Calculated properties

Rb₅AuSb₂ in R3̄m was studied in PBE, where its CBM effective mass equals 0.18 mₑ. Within PBE, Ga₂AlP₂As in P3m1 is found to have a Hill shear modulus of 46.29 GPa, a Young's modulus E in the Hill approximation of 114.6 GPa, an elastic stiffness constant C11 of 143.0 GPa, an elastic stiffness constant C12 of 42.61 GPa and an elastic stiffness constant C13 of 33.45 GPa.